| compound | symmetry | system | experiment | functional | remark | result |
|---|---|---|---|---|---|---|
| LiHfPtTl | F-43m | - | - | DFT-PBEsol | - | bulk modulus B0 134 GPa |
| Zr3S2Se4 | R3 | uniaxial [0001] strain of +2% | - | HSE06+D3 | - | theoretical Eg (direct) 1.891 eV; E_strained − E_unstrained 0.471 meV/atom; uniaxial normal stress (compression negative) 0.378 GPa |
| BeSeO4 (beryllium selenate) | I-4 | - | - | DD-PBE0 | - | theoretical Eg (direct) 9.065 eV |
| CoAlGe | P4/nmm | +2% biaxial strain in the (110) plane, other dimensions held | - | r²SCAN+rVV10 | - | N(E) within ~0.2 eV of EF 0.339 states/eV per atom; spin polarization near EF 16.49 %; largest single-site spin moment (m_max) 0.692 μ_B; E_strained − E_unstrained 11.62 meV/atom; half-trace of the in-plane stress tensor (compression negative) 6.316 GPa |
| TaTi3Si2Ge2 | Pm | - | - | DFT-r2SCAN | - | D_calc 7.077 g/cm³; average nearest-neighbor distance ⟨dNN⟩ 2.510 Å; cell parameter a 5.061 Å; lattice parameter b 3.653 Å; c 7.131 Å; conventional unit cell angle β 110.6 ° |
| NbMoSi | Ima2 | - | - | DFT-PBEsol | - | longitudinal sound speed in the polycrystalline material 6.941 km s⁻¹; speed of sound (shear waves, polycrystal) 3.832 km s⁻¹; elastic Debye temperature θD 514.5 K |
| NbRhCo2 | P4/mmm | - | - | rSCAN | - | N(E) within ~0.2 eV of EF 0.730 states/eV per atom; mean Fermi speed 3.423 10⁵ m/s |
| GaSeI | C2/m | - | - | DFT (LDA) | - | average volume per atom 29.7 A^3/atom |
| zinc-blende BP | F-43m | -2.4% uniaxial strain along [001] | unstrained BP (F-43m): density = 2.9 g/cm³ | DFT-HSE06 | - | D_calc 3.043 g/cm³; average nearest-neighbor distance ⟨dNN⟩ 1.949 Å; minimum first-shell coordination distance d_min of P 1.949 Å; longest P–X distance (X = first-shell neighbor) 1.949 Å; mean transverse strain ε_trans 0.460 % |
| Pt6AgSb | Fm-3m | - | - | DFT-PBEsol | - | average volume per atom 15.8 A^3/atom |
| NbSbP2O10 | P4mm | under biaxial strain of +1.6% in the (001) plane, other dimensions fixed | - | DFT-r2SCAN | without LO-TO splitting | ω_max(Γ) 1128 1/cm |
| KRbNaBiF6 | F-43m | - | - | TM | - | average volume per atom 17.6 A^3/atom |
| AuIn2 | Fm-3m | uniaxial [111] strain of -1.6% | - | DFT-HSE06 | - | minimum optical phonon frequency ω_min at the Γ point (imaginary modes negative) 113.2 1/cm |
| Ir6Zn3AlGa2 | Immm | - | - | DFT-PBEsol | - | theoretical band gap Eg 0.00 eV |
| KNaLiP | R3m | - | - | DFT-PBEsol | - | average volume per atom 25.8 A^3/atom |
| Ru5Ni | P-6m2 | external pressure of 10 GPa | - | DFT-PBEsol | - | N(E) within ~0.2 eV of EF 0.920 states/eV per atom |
| WGe | P2_13 | under uniaxial strain of -4.5% in the [111] direction, other dimensions fixed | - | MS-B86bl | - | N(E) within ~0.2 eV of EF 0.578 states/eV per atom |
| ordered Na0.5Li0.5BeBi | P-3m1 | - | - | optB86b-vdW | - | me* 0.26 m_e |
| B2PAs | Pmc2_1 | (001) in-plane biaxial strain of -1.2% | - | DFT-HSE06 | - | average volume per atom 12.2 A^3/atom |
| ordered Cd0.25Zn0.75Te | R3m | - | - | DFT-r2SCAN | - | minimum optical phonon frequency ω_min at the Γ point (imaginary modes negative) 28.70 1/cm; one-third of the trace of the high-frequency dielectric tensor 7.826; long-wavelength index of refraction (isotropic average) 2.797 |
| ordered Sc0.875Ga0.125N | Cmmm | - | - | DFT-r2SCAN | doubtful | me* 0.28 m_e |
| Sr2PdZnN | P4/mmm | - | - | DFT (LDA) | - | average volume per atom 19.9 A^3/atom |
| Ca2PtPd | Fm-3m | - | - | DFT-r2SCAN | without LO-TO splitting | ω_max(Γ) 224 1/cm |
| W2O2ClF5 | C2/m | - | - | rVV10 | - | N(E) within ~0.4 eV of EF 0.583 states/eV per atom; Hill shear modulus 39.47 GPa; Young's modulus (Voigt–Reuss–Hill average) 94.89 GPa; highest Gamma-point phonon wavenumber of the calculated cell 786.1 1/cm; polycrystalline Poisson's ratio ν (Hill average) 0.202 |